Computed values

Formula	Symmetry	System	Functional	Remark	Result	experiment
tetragonal Cu4NiGa3Te8	P-4, #81	-	DFT-r2SCAN	-	formation energy -0.3 eV/atom	-
hexagonal Mg4Rh2Te7	P63/mmc, #194	-	DFT-r2SCAN	-	magnetic moment 0.0 μB/atom	-
tetragonal Pr7BiO8I8	P4mm, #99	-	DFT-HSE06	4f levels left out	calculated band gap with spin-orbit coupling 3.66 eV	-
AgTa7S14	P63/m	-	DFT-r2SCAN	-	shear modulus 26 GPa; Young's modulus 66 GPa	-
orthorhombic PbTe (lead monotelluride)	Cmcm, #63	-	HSE06+D3	-	calculated band gap 0.8 eV	PbTe (phase not stated): band gap = 0.32 eV (290 K, direct, at L point)
MgNiMn3O8	R-3m	-	r2SCAN+U	-	largest atomic moment 2.69 μB; magnetisation 0.58 T; lead of parallel spins over the best other order -16 meV per magnetic atom	-
(311)-oriented cubic FeIr2Be surface	Fm-3m, #225	-	DFT-r2SCAN	-	surface energy 3.0 J/m2	-
Tl3HgRu4O14	R-3m	-	DFT-r2SCAN	-	density 8.95 g/cm³; energy above competing phases -8 meV/atom; cohesive energy 4.26 eV/atom; states at Fermi level 0.27 per eV per atom	-
orthorhombic Ni2CuGe3	Cmmm, #65	-	DFT-r2SCAN	-	density 7.66 g/cm³; energy above competing phases 137 meV/atom; cohesive energy 4.18 eV/atom; states at Fermi level 0.55 per eV per atom	-
hexagonal Li7Ag2As3	P63/mcm, #193	-	r2SCAN+rVV10	-	density 4.11 g/cm³; energy above competing phases 14 meV/atom; cohesive energy 2.86 eV/atom	-
Tm6ZnSb2	P-62m	face: (0 0 1)	DFT-r2SCAN	-	surface energy of the lowest termination of (001) 0.98 J/m²; work function of the lowest termination of (001) 3.34 eV	-
orthorhombic ReCoSi	Pnma, #62	-	DFT-r2SCAN	-	shear modulus 148 GPa; Young's modulus 381 GPa	-